Calculated properties

crystal	symmetry	case	method	remark	substitution energy [eV]
ordered Si0.5Ge0.25Sn0.25	No. 160	point defect Mg_Sn, 1/7 substitution	LDA	doubtful: it includes the strain energy of another functional's geometry	1.29
cuprostibite (dicopper antimonide)	-	point defect Mg_Cu (12-fold site), 1/16 substitution	SevenNet-l3i5 (machine-learned potential)	-	-0.11
GeSi2	No. 1	point defect Sn_Si (site 2 of 8), 1/16 substitution	RPBE	doubtful: it includes the strain energy of another functional's geometry	0.53
In2TeSe	-	As substituting for Te in a sheet, 1 in 9	r²SCAN	doubtful: it includes the strain energy of another functional's geometry	1.47
SnGe2C	No. 160	point defect Si_Ge (next to 3 Ge and 1 Sn), 1/14 substitution	GGA-PBEsol	-	-0.01
nevskite (bismuth monoselenide)	No. 164	point defect Pb_Bi (site 1 of 3), 1/18 substitution	rev-vdW-DF2	-	0.41
ordered Ge0.1Si0.9	No. 8	point defect P_Si (site 6 of 9), 1/27 substitution	PET-OMAD-S (machine-learned potential)	-	0.12
ordered W0.5Mo0.5S1.75Se0.25	No. 8	point defect Cl_S (site 4 of 7), 1/14 substitution	PBE+D3(BJ)	-	1.47